Compound & Space group & Case & Functional & Remark & Result \\
\hline
ZnInGaO4 & R3m & Fe on In's site, ordered model, charge +2, 3 unpaired electrons, no free-carrier scattering, 1e20 defects/cm³, averaged over directions & HSE06 (partly with r2SCAN force constants) + T-matrix and Boltzmann transport & the same calculation in r2SCAN missed its lab check on dopants that give free carriers; the defect's scattering is probably a little low; leaves out scattering by the defect's spin or reorientation; the change in the bonds probably reaches beyond the atoms calculated; the real, disordered material conducts heat much less well & lattice thermal conductivity κL at 300 K including only the force-constant perturbation of the defect 21.1 W m-1 K-1 \\
Mo(110), with half a layer of O in threefold hollows (2×1) & - & Ga atom (bonded to 3 C, and to O of the surface) of intact adsorbed GaMe3, coverage 0.89 per nm² & r2SCAN ΔSCF on r2SCAN+rVV10 geometries & its lab check passed, but had no case like this; its calibration, in a metal, may not carry over; at best metastable, as a reacted form is lower & Ga 2p3/2 binding energy (referenced to the Fermi level, calibrated to one measured line) 1116.60 eV \\
Ge(OH)3-OGeH3 cluster model of GeO2 in the second intermediate state of germanium–oxygen bond scission by HF2⁻ in water & - & 3 further explicit waters, etchant at 1 mol/L, associative path; at this point: adduct & ωB97M-V/SMD//B3LYP-D4 & - & Wiberg bond index of the Ge–O bond to the leaving group 0.39; IAO partial charge of the central Ge 1.76 e; IAO charge on the leaving O -0.79 e; Wiberg bond order of the new Ge–F bond 0.50 \\
4H-SiC & - & defect pair of interstitial N and a N substitutional on C, 4H polytype, charge 0, Cs symmetry, atom: the other of the defect's two N, with 1 N and 2 Si as neighbours & r2SCAN meta-GGA & - & largest wavenumber from the one-atom partial Hessian (rest of the lattice frozen) 990 cm⁻¹; Einstein wavenumber along the intermediate principal axis (all other atoms fixed) 916 cm⁻¹; single-atom vibrational frequency in the softest direction with all other atoms frozen 340 cm⁻¹ \\
dried amorphous SiO2, with strained, exposed Si and 1.4 free OH per nm² & - & C atom (in C2H6N; bonded to 3 H and N; one of 2 alike) of reacted Mo(NMe2)4 (split into C6H18MoN3 (on O) and C2H6N (on Si)), coverage 0.69 per nm² & HSE06 ΔSCF on r2SCAN+rVV10 geometries & its lab check passed, but had no case like this; one small patch, and a learned potential made the glass; the surface is metastable, as it has a lower form; other products may be lower & C 1s binding energy (referenced to the vacuum level of the adsorbate-free surface, calibrated to one measured line) 290.97 eV \\
alpha-Al2O3 & R-3c & defect pair of interstitial H and a Mg substitutional on Al, charge +2, spin 1, about C1 symmetry, nucleus: O with 4 Al at 1.88 to 2.03 Å, 4.47 Å from the atom with the most spin & HSE06 hybrid DFT & - & p-orbital spin population in the atom's PAW sphere 0.138 electrons \\
interstitial Rh in amorphous Si3N4 & - & q = +1, midgap Fermi level, mean over the most stable site in each supercell & r2SCAN+rVV10 on r2SCAN geometries & not checked against measurements; a learned potential made the glass; the guest binds to a flaw of the glass in some cells & formation energy in the Rh-rich limit (bulk Rh reference) 1.91 eV; formation energy with μ_Rh set to the energy of an isolated Rh atom -3.88 eV \\
clean Si(001)-2×1 (4-dimer supercell) & - & reaction Si2H6(g) → SiH3* + SiH3* (dissociative adsorption; the two halves go to facing atoms of two dimer rows) at whichever two nearby dimer atoms give the lowest path (bare Si and bare Si), slab model with a 1.18 nm² lateral cell & rev-vdW-DF2//r2SCAN+rVV10 & not checked against measurements & binding energy before reaction (negative if bound) -0.60 eV; reaction energy ΔE, separated reactants → product, at the most favorable site found -2.37 eV \\
Ru(0001), with a quarter layer of O in hcp hollows (2×2) & - & surface Ru atom (bonded to O and 9 Ru, and to Zn of the adsorbate; 1.1 Å below the adsorbate-free surface's top heavy atom; one of 3 alike) beside the adsorbed product of the step ZnEt2 → ZnEt* + Et*, coverage 0.99 per nm² & r2SCAN+rVV10 & the product may have lower forms & ruthenium–oxygen bond length 2.02 Å; length of the shortest ruthenium–ruthenium bond 2.58 Å; max. Ru-Ru bond distance 2.84 Å; Ru–Zn bond length to the adsorbate 2.63 Å \\
W adatom on Si-terminated W5Si3-type W5Si3(100) & - & bulk-terminated, minimum-surface-energy termination & RPBE & the same calculation in r2SCAN missed its lab check on pure metals' adatoms; a lower path may exist; may include the magnetism of the slab's underside; uses lower magnetic states in which it wasn't relaxed & Em (⊥ [001]) 2.00 eV; total activation energy of diffusion (E_form + E_mig), direction perpendicular to [001], stoichiometric crystal at 300 °C 2.61 eV \\
clean (100)-oriented TiN surface & - & reaction [C5H4N]* + MoCl5 → Cl* + [C5H4N]MoCl4* at a full inhibitor layer of pyridine (bound by pyridine → C5H4N* + ½ H2; 4.5 per nm²), surface cell area 1.78 nm², p = 10 Pa & transition-state theory on rev-vdW-DF2//r2SCAN+rVV10 & not checked against measurements; a structure isn't fully relaxed; each molecule is taken to wait as the bound ion; from a constrained structure, not a true saddle; its electronic state is in doubt; the adsorbed precursor is ionized, so this holds only at about one per cell; the final products' energy is unknown; with estimated vibrations & base-10 logarithm of the per-site net rate in s⁻¹ at 250 °C, assuming no competing reactions -26.8; base-10 logarithm of the per-site net rate in s⁻¹ at 400 °C, assuming no competing reactions -18.4; base-10 logarithm of the per-site net rate in s⁻¹ at 550 °C, assuming no competing reactions -14.6 \\
dissociation of gaseous Rh(OH)2 into Rh(OH) and OH & - & - & r2SCAN-D4//ωB97X-D3(BJ) & not checked against measurements & 0 K bond dissociation energy 3.43 eV \\